According to r2SCAN+rVV10, AlDyCO (space group R-3m) has a V/N of 13.3 Å³ per atom.
At the r2SCAN level, Ga₂Mo₂C (space group P6₃/mmc) shows a net magnetic moment μ of 0.00 μB per atom.